{"compound": "Mg2SiO4", "space_group": "Fd-3m", "system": "+2% biaxial strain in the (110) plane", "method": "HSE", "theoretical E_gap [eV]": 6.51, "measured": "unstrained Mg2SiO4 (forsterite, Pnma): band gap 8.8 eV (298 K, approximate value)"}
{"compound": "LaScZn2", "space_group": "Fm-3m", "method": "TPSS", "formation energy from the elements [eV atom⁻¹]": -0.26}